First-principles data

According to transition-state theory on ωB97M-V//r2SCAN+rVV10, the reaction [C6H6N]* + Mo(CO)6 → [C6H6N]Mo(CO)5* + CO at a full inhibitor layer of aniline (bound by aniline + OH* → C6H6N* + H2O; 4.5 per nm²) on amorphous Al2O3 surface bearing 7.2 OH groups per nm² (1.11 nm² cell, gas at 10 Pa) (remark: not checked against measurements; from a constrained structure, not a true saddle; one patch of a glass that a learned potential made; the slab has a lower form; with estimated vibrations) has an Ea(from adsorbed state, 250 °C) in the Arrhenius rate law of 6.23 eV, a log k (base 10, k in s⁻¹) for the surface reaction from the adsorbed state at 250 °C of -47.7 and a log10 of the probability of reaction per gas-surface collision at 250 °C of -61.3.

At the DFT (r2SCAN) level, the Shockley partial of 90° character in cubic CSi in F-43m (Burgers vector 1/6⟨112⟩, line along ⟨110⟩, glide plane (111), core structure: glide set, with the single-period reconstruction, dipole array with cores 15 Å apart) (remark: not checked against measurements) shows a shortest Si-C bond length at the Si core of 1.84 Å, a max. Si-C bond length, Si core of 2.02 Å and a Si–Si bond distance in the Si core of 2.40 Å.

According to DFT (r2SCAN), interstitial H in a non-crystalline In-Ga-Zn mixed oxide (In:Ga:Zn = 1:4:1 by moles of metal) (174-atom sample no. 7) (remark: a learned potential made the glass; not checked against measurements; the RPA puts such levels lower in energy) has a (+1/-1) CTL below the CBM (minimum-energy site for each charge, hydridic H only at -1) of -0.58 eV and a +1/-1 transition level depth below the conduction band edge, from the global-minimum site of each charge state of -0.58 eV.

According to DFT (r2SCAN), an O atom (bonded to 3 In and 1 Zn; 3.68 Å from the defect) at interstitial H (charge +1; as a hydroxyl; nearest metals Zn at 2.4 Å, Ga at 2.5 Å, In at 2.6 Å, In at 2.9 Å and Ga at 3.0 Å) in In-Ga-Zn oxide (amorphous, 3:2:1 metal atomic ratio) (remark: not checked against measurements; a learned potential made the glass; without the cell's charged background, about 0.2 eV higher per unit of positive charge; with the core hole its sign may differ) has an initial-state oxygen 1s core-electron binding energy minus its mean value in the film without defects of 0.12 eV and an O 1s binding energy shift without final-state effects, relative to the same atom in the absence of the defect of 0.10 eV.

According to optB88-vdW//r2SCAN+rVV10, phenylphosphonic acid adsorbed on amorphous HfO2 surface bearing 6.7 OH groups per nm² (1.19 nm² cell) (remark: not checked against measurements; one patch of a glass that a learned potential made) has an adsorption energy of the intact molecule, negative when bound of -2.07 eV.

According to r2SCAN+rVV10//rev-vdW-DF2, *TiBr4 → *TiBr3 + *Br on C54-TiSi2(111) (Si-terminated) (remark: this method puts whole depositions too far uphill) has an energy change of the surface reaction, each species adsorbed on its own of -0.18 eV.

According to LC-ωPBE-D3(BJ)/SMD//B3LYP-D4, the aqueous Ge(SiH3)(OH)2-SiH3 + HF + H3O⁺ reaction (Ge–Si cleavage, SiGe cluster model) (3 further explicit waters, etchant at 1 mol/L, its parts already together, associative path) (remark: this method missed its lab check; the change with temperature is unreliable; ωB97M-V's barriers for Ge and SiGe are far above those from measured etch rates) has a per-bond log10 TST rate (rate in s⁻¹) for 1 M preassociated etchant at T = 80 °C of -14.6.

At the r2SCAN with semicore states level, an O atom (bonded to 3 Zn at 1.89 to 1.92 Å) in amorphous In-Zn-O with In:Zn = 1:3 (defect-free, quenched sample 1) (remark: such values missed their lab check; a learned potential made the glass) shows a ¹⁷O quadrupole coupling C_Q (eQV_zz/h) of 3.85 MHz.

According to r2SCAN with HSE06 band edges, interstitial W in zinc-blende BP in F-43m (remark: a lower state may be missing) has a maximum stable charge state, q_max of 2 e and a lower limit of the stable charge states of 0.00 e.

According to RPBE//rev-vdW-DF2, Al(CH3CH(CH2)CH3)2(acac) adsorbed on the Al/Ir-terminated IrAl(110) surface (acac: acetylacetonate) (remark: the same calculation in rev-vdW-DF2 missed its lab check) has an adsorption energy, with more negative values meaning stronger binding of 0.79 eV and a formation energy relative to Al(s), CH4(g), H2O(g) and H2(g) of 11.71 eV.

According to PBEsol on r2SCAN+rVV10 geometries, Mg-doped anatase TiO2 with 2 Mg substituting for Ti and 2 oxygen vacancies per 8 formula units (lowest arrangement found, stress-free, space group P21, the ideal anatase cell's axes a ≤ b) (remark: this method missed its lab check; the anatase cell is probably only metastable; the anatase cell is partly reconstructed) has a high-frequency dielectric constant along a of 4.87, an ε∞ along b of 4.85 and an ε∞ along c of 5.04.

At the RPBE level, hexagonal B2Zr in P6/mmm (AlB2-type structure, in shear on (10-10) along [-12-10], other stresses relaxed) shows a true shear stress τ at γ = 1.4% of 3.43 GPa, a true shear stress τ at γ = 3.5% of 8.55 GPa, a true shear stress τ at γ = 7% of 16.8 GPa, a true shear stress τ at γ = 10.5% of 24.5 GPa, a true shear stress τ at γ = 14% of 31.1 GPa and a true shear stress τ at γ = 17.5% of 34.8 GPa.

According to B3LYP-D4/C-PCM, the second intermediate in the aqueous cleavage of the Si-N bond of Si(NH2)3-N(SiH3)2 (a cluster model of silicon nitride) by water (helped by NH4⁺) (3 further explicit waters, etchant at 1 mol/L, associative path; at this point: adduct) has an interatomic distance r(Si-N) for the bond to the departing group of 1.757 Å, a silicon–oxygen distance in the new bond of 1.648 Å and an angle subtended at the central atom by the added group and the leaving group of 114 deg.

At the scalar-relativistic ωB97M-V level, a free pair of neutral hydrogen and selenium atoms (lowest electronic state found, relative to the separate atoms) (remark: not checked against measurements) shows a pair interaction energy at an interatomic distance of 1.2 Å of -2.156 eV.

According to HSE06 + Boltzmann transport with a constant mean free path, trigonal Li7Pb2 in P-3m1 (r2SCAN structure) (remark: the same calculation in r2SCAN missed its lab check; so anisotropic that a polycrystal's value can lie far from the mean) has a 295 K Hall concentration (unsigned, from the mean Hall coefficient) of 0.667 ×10²² cm⁻³ and a μH/λ at 295 K (mean free path λ in nm) of 3.83 cm² V⁻¹ s⁻¹.

At the DFT (PBEsol) level, the band of the rock of CH3 bonded to Si (the highest in wavenumber of 3 such; 3 modes per cell) at the reacting site after the step SiMe3Cl → SiMe3* + Cl* on bare Si(100), with buckled dimers (p(2×2)) (1.2 nm² cell) (remark: not checked against measurements; the product may have lower forms; rough, from few k-points) shows a total in-plane IR intensity per cell (both components added) of 390 km/mol.